| Crystal | System | Method | Remark | Core-level Hf 4f7/2 binding-energy shift (relative to the substrate's own line) [eV] | Initial-state part of the Hf 4f7/2 shift (relative to the substrate's own line) [eV] | Final-state (screening) part of the Hf 4f7/2 shift (relative to the substrate's own line) [eV] |
|---|---|---|---|---|---|---|
| HfO$_{2}$($\bar{1}$11) (monoclinic, hydroxylated, 2.3 terminal OH nm⁻² + 2.3 bridging OH nm⁻²) | surface Hf atom (bonded to 6 O and H; 1.6 Å below the adsorbate-free surface's top heavy atom; one of 2 alike) beside intact adsorbed SiH4, coverage 0.76 × 10¹⁴ cm⁻² | r²SCAN ΔSCF on r²SCAN+rVV10 geometries | its lab check passed, but had no case like this; less sure for a transition metal in a compound | 0.06 | 0.01 | 0.05 |